Within PBEsol, LaCu2F8 (I422) is found to have a DOS within ~0.4 eV of EF of 0.271 states/eV per atom, a degree of spin polarisation around EF of 83.34 % and a max. atomic spin moment ms of 0.334 μ_B.
PdCoO₂ delafossite was studied in r²SCAN+SOC, where its DOS within ~0.4 eV of EF equals 0.176 states/eV per atom.
Within r2SCAN, an Al dopant on a Co site (AlCo) in Zr-Co-Pb compound Zr₅CoPb₃ (P6₃/mcm) (1 out of 4) is found to have a DOS within ~0.4 eV of EF of 0.779 states/eV per atom.
Nb on a lattice site (NbFe) in hcp iron (1 out of 36) was studied in PBEsol (remark: doubtful: it relaxed to a cell whose proportions differ from the given one's by over 8%), where its DOS within ~0.4 eV of EF equals 1.263 states/eV per atom, its degree of spin polarisation around EF equals -0.74 %, its net spin magnetisation per cell equals 0.287 μ_B and its max. atomic spin moment ms equals 0.920 μ_B.
Within PBEsol, a Mn dopant on a Ni site (MnNi) in Fe₂NiZnN (iron nickel zinc nitride) (P4/mmm) (x_Mn = 16.7%) is found to have a DOS within ~0.4 eV of EF of 0.869 states/eV per atom, a degree of spin polarisation around EF of -20.59 %, a net spin magnetisation per cell of 21.08 μ_B and a max. atomic spin moment ms of 1.696 μ_B.
the Ir-Ag-Rh compound Ir₄AgRh₂ (Amm2) was studied in r2SCAN, where its DOS within ~0.4 eV of EF equals 1.114 states/eV per atom and its mixing energy relative to Ir₄Rh₃ and Ir₄Ag₃ in the I4/mmm structure equals 117.6 meV per atom.
Within HSE06, the Ti-Sn compound Ti₅Sn₂ (C2/m) is found to have a DOS within ~0.4 eV of EF of 0.671 states/eV per atom.
the Ti-V-Ru compound TiVRu (I4mm) was studied in HSE06, where its DOS within ~0.4 eV of EF equals 0.358 states/eV per atom.
the V-Cu-Pt-Pd compound V₂CuPtPd₁₂ (I4/mmm) was studied in r2SCAN, where its DOS within ~0.4 eV of EF equals 0.934 states/eV per atom.
Within HSE06, a neutral Ta-site vacancy (VTa) (next to 8 W) in Ta-W-Ru compound Ta₄W₃Ru (Pmmm) (32 atoms per supercell) is found to have a DOS within ~0.4 eV of EF of 0.498 states/eV per atom.
BaRhB (barium rhodium boride) (P4/nmm) was studied in r²SCAN+SOC, where its DOS within ~0.4 eV of EF equals 0.547 states/eV per atom.
Neutral antisite Zr on the Ta sublattice (ZrTa) in Zr-Ta-Ir compound ZrTaIr₂ (P4/mmm) (32 atoms per supercell) was studied in HSE12s, where its DOS within ~0.4 eV of EF equals 0.560 states/eV per atom.
Within PBEsol, a neutral Si-site vacancy (VSi) (8-fold site) in Co₃Si₂ (cobalt silicide) (P6̄m2) (30 atoms per supercell) is found to have a DOS within ~0.4 eV of EF of 1.148 states/eV per atom, a degree of spin polarisation around EF of -32.93 %, a net spin magnetisation per cell of 9.559 μ_B and a max. atomic spin moment ms of 0.709 μ_B.
LaPt₃Sb (lanthanum platinum antimonide) (I4mm) was studied in r2SCAN, where its DOS within ~0.4 eV of EF equals 0.487 states/eV per atom.
the Ta-Mo compound Ta₂Mo (P4/mmm) was studied in N12, where its DOS within ~0.4 eV of EF equals 0.948 states/eV per atom.
Within PBEsol, Se substituting for Cu (site 2 of 2) in BaCu3O4 (Cmmm) (1 in 12) (remark: doubtful: the moment doesn't fit the electron count, so bands are partly filled on this k-mesh) is found to have a DOS within ~0.4 eV of EF of 0.381 states/eV per atom, a degree of spin polarisation around EF of -0.29 %, a net spin magnetisation per cell of 1.498 μ_B and a max. atomic spin moment ms of 0.452 μ_B.